First-principles data

We ran PET-OMat-S (machine-learned potential) on monoclinic AgMnO2 (C2/m) (remark: not the ground state) and found that its cell volume per atom is 13.2 A^3/atom.

When TaMo6 (R-3m) (-1% biaxial strain in the (0001) plane) is calculated with hybrid DFT (HSE06), the cell volume per atom is 15.6 A^3/atom.

When CaMgAgAuGa (C2221) is calculated with r²SCAN+SOC, the cell volume per atom is 21.2 A^3/atom.

When orthorhombic WTiSiGe3 (Amm2) is calculated with DFT-PBEsol, the incompressibility is 165 GPa.

When ZrIrCuIn (F-43m) is calculated with MACE-MPA-0 (machine-learned potential), the modulus of rigidity (Hill average) is 36.54 GPa, the Hill Young's modulus E_H is 101.0 GPa, the elastic stiffness constant C11 is 159.7 GPa, the elastic stiffness constant C12 is 133.9 GPa, the elastic stiffness constant C44 is 70.99 GPa and the Poisson's ratio ν_H in the Hill approximation is 0.382.

When trigonal BeTe (P-3m1) is calculated with B3PW91, the computed minimum direct band gap is 3.789 eV. As measured, BeTe (F-43m) has a smallest direct gap of 4.1 eV (298 K).

When orthorhombic Ta3Ru (Cmcm) is calculated with DFT (r2SCAN), the ΔE_f is -0.27 eV/atom.

When Fe2P-type Pd2Ge is calculated with PET-OMat-S (machine-learned potential) (remark: without LO-TO splitting), the ω_max(Γ) is 223 cm^-1.